DFT results

| compound | symmetry | case | method | work function [eV] |
|---|---|---|---|---|
| Ca2Mg3Ir(10-10) slab | No. 194 | 15.3 Å thin film | vdW-DF-cx | 2.0 |
| Ta4CoAl(110) slab | No. 124 | 8.8 Å thin film | HISS | 4.1 |
| Mg2IrSi2 | P4/mbm | (100) surface, 6.2 Å film | r2SCAN+SOC | 3.5 |
| Sr6GeN2(110) slab | No. 12 | 9.5 Å thin film | r2SCAN+SOC | 2.5 |
| SrMg2Rh(11-20) slab | No. 160 | 11.5 Å thin film | GGA-PBEsol | 3.1 |
| In3Te2(11-20) slab | No. 166 | 4.3 Å thin film | vdW-DF3-opt1 | 4.9 |
| TaIrRh | P63/mmc | (10-10) surface, 15.2 Å film | rMS-RPBEl | 3.8 |
| CuZnOS(11-20) slab | No. 156 | 5.0 Å thin film | vdW-DF2 | 6.0 |
| Mg3Rh2Zn4(100) slab | No. 12 | 12.5 Å thin film | r2SCAN+SOC | 3.8 |
| Co5Pd2(100) slab | No. 12 | 8.4 Å thin film | HSE | 4.3 |
| TiTaMn(110) slab | No. 107 | 10.7 Å thin film | r2SCAN+rVV10 | 4.6 |
| Zr2MoSi6(001) slab | No. 21 | 6.7 Å thin film | r²SCAN | 3.4 |